Calculated properties

compound & symmetry & functional & highest zone-centre vibration of the computed cell [cm⁻¹] \\
\hline
ordered Sr$_{0.75}$Ca$_{0.25}$Te & Cmmm & PBEsol+D3(BJ) & 191.6 \\